Simulation summary

Ti6PdGe in #200 by DFT-r2SCAN => interband ε2 (3 eV) 12, interband ε2 (5 eV) 8.9
Ag2CuBr2Cl in Cmc21 by r²SCAN+rVV10 => energy above hull 57 meV/atom, cohesive energy 2.90 eV/atom, density 5.80 g/cm³
Ca3Rh4Al12 in P63/mmc by DFT-r2SCAN => mean interband ε2 from 800 to 2500 nm 33
Sr2NpZrS6 in P21/c by r²SCAN+rVV10 => mean Bader basin volume (Sr) 18.9 Å³, mean Bader basin volume (Np) 18.7 Å³, mean Bader basin volume (Zr) 12.4 Å³, mean Bader basin volume (S) 29.7 Å³
Sr2PdSi in Amm2 by DFT-r2SCAN => width of hyperbolic range 0.34 eV, mean interband ε2 from 800 to 2500 nm 12
Li4Ba3Si2N6 in #12 by DFT-r2SCAN => electron mass (along b) 0.36 m_e, electron mass (at 5° from a) 1.1 m_e, electron mass (at 5° from the normal to the ab plane) 11 m_e
Pt2InAl in P63/mmc by DFT-r2SCAN => volume 17.2 Å³ per atom
ordered RbMg1.5Hg0.5F6 in #166 by DFT-HSE06 => theoretical least direct gap 1.69 eV, theoretical band gap with spin-orbit coupling 1.68 eV
RbInBiH in #160 by r²SCAN+rVV10 => formation energy -0.31 eV per atom
Au5Zn4 in P63/mcm by DFT-r2SCAN => unscreened plasma energy of free electrons 6.37 eV, plasmonic quality −ε1/ε2 at 633 nm 1.3, sunlight absorbed by an opaque piece 21 %, daylight through a 10 nm film 27 %, width of hyperbolic range 0.00 eV, mean interband ε2 from 800 to 2500 nm 49
ordered KHg0.5Zn0.5F3 in #225 by DFT-r2SCAN => electron effective mass 0.49 electron masses
Y2Ni8P in #38 by DFT-r2SCAN => plasma frequency 2.83 eV, rms Fermi velocity 2.49 ×10⁵ m/s, resistivity times mean free path 16.9 ×10⁻¹⁶ Ω m², lowest plasma frequency 2.39 eV, highest plasma frequency 3.16 eV, resistivity times mean free path along best axis 13.5 ×10⁻¹⁶ Ω m²